Computed values

When N2PtS2 [No. 12] is calculated with r²SCAN + spin-orbit coupling, the r2SCAN gap with the coupling is 1.95 eV.
When Br4ClMnTl2 [No. 123] is calculated with hybrid DFT (HSE06), the calculated band gap is 0.00 eV.
We ran DFT (r2SCAN) on Ir2ZnZr3 [No. 123] and found that its plasma frequency is 4.86 eV, its rms Fermi velocity is 5.11 ×10⁵ m/s, its resistivity times mean free path is 11.1 ×10⁻¹⁶ Ω m², its lowest plasma frequency is 3.35 eV, its highest plasma frequency is 5.47 eV and its resistivity times mean free path along best axis is 8.86 ×10⁻¹⁶ Ω m².
When C6H10N8O12Sr [C2/c] is calculated with r²SCAN + spin-orbit coupling, the valence spin splitting is 0.00 meV, the valence spin splitting coefficient α is 0.00 eV Å, the conduction spin splitting is 0.00 meV and the conduction spin splitting coefficient α is 0.00 eV Å.
When Ge2IrNi3 [No. 26] is calculated with DFT (r2SCAN), the permittivity at 633 nm (ε1) is 0.80 and the permittivity at 633 nm (ε2) is 20.
We ran DFT (r2SCAN) on GeSn3Zr5 [No. 193] and found that its nearest neighbours (Zr–Ge) is 2.72 Å, its nearest neighbours (Zr–Zr) is 2.95 Å and its nearest neighbours (Zr–Sn) is 2.99 Å.
We ran DFT (r2SCAN) on Nb2Ir2GaBi [I-42d] and found that its electron mass (in the ab plane) is 0.26 m_e and its electron mass (along c) is 0.67 m_e.
We ran DFT (r2SCAN) on NbV8Mo3 [P3m1] and found that its states at the Fermi level is 0.60 per eV per atom.
When CuF6Ta [No. 148] is calculated with DFT (r2SCAN), the bulk modulus is 16 GPa.
We ran r²SCAN+rVV10 on AmCsCuS3 [No. 63] and found that its site moments (Cu) is -0.24 μB and its site moments (Am) is 5.57 μB.
We ran DFT (r2SCAN) on AlGa2Hf3Ir2Ni [No. 38] and found that its electrons per atom (filled shells, Hf 5d) is 3.0, its band centre from the Fermi level (filled shells, Hf 5d) is -2.93 eV, its electrons per atom (filled shells, Ni 3d) is 8.8, its band centre from the Fermi level (filled shells, Ni 3d) is -2.13 eV, its electrons per atom (filled shells, Ir 5d) is 7.9 and its band centre from the Fermi level (filled shells, Ir 5d) is -3.34 eV.
When Cs3Li2NpBr9 [P-3m1] is calculated with hybrid DFT (HSE06), the calculated band gap is 2.39 eV.